Calculated properties

crystal	symmetry	case	theory	remark	result
4H-SiC	-	Be-for-Si substitution next to an Al-for-Si substitution, 4H polytype, charge 0, spin 1/2, on the hexagonal site of Si and the quasi-cubic site of Si, about Cs symmetry, nucleus: C with 1 Be at 1.80 Å and 3 Si at 1.87 to 1.89 Å, 3.16 Å from the atom with the most spin	DD-PBE0 on HSE06 geometries	the ground state is unsure; may be spin-contaminated; rough, as it's sensitive to the k-mesh	isotropic ¹³C hyperfine coupling constant 10.6 MHz; b(¹³C) (where A∥ = a + 2b) 2.35 MHz
C	Fd-3m	substitutional O next to substitutional Al, charge 0, spin 1/2, about Cs symmetry, nucleus: C with 4 C at 1.50 to 1.55 Å, 1.5 Å from the atom with the most spin	PBEsol on HSE06 geometries	-	isotropic ¹³C hyperfine coupling constant -16.6 MHz; b(¹³C) (where A∥ = a + 2b) -1.03 MHz; atomic spin population (Voronoi partitioning) 0.001 electrons